First-principles data

Within DFT-PBEsol, a (10-10) film of TaPd3 (about 14 Å thick ({10-10} on the underlying hexagonal axes), with Ni for the outermost Pd) is found to have a DOS near EF (about ±0.2 eV) of 0.591 states/eV per atom.
BaSrRhO3(100) surface (space group C2/m) (t_film = 13.0 Å) was studied in DFT-PBEsol, where its DOS near EF (about ±0.2 eV) equals 0.360 states/eV per atom.
Ag4Cu (space group P4/mmm) was studied in vdW-DF3-opt1, where its DOS near EF (about ±0.2 eV) equals 0.284 states/eV per atom.
Within DFT (r2SCAN), ruthenium dioxide(100) surface (space group C2/m) (t_film = 6.9 Å) is found to have a DOS near EF (about ±0.2 eV) of 0.638 states/eV per atom.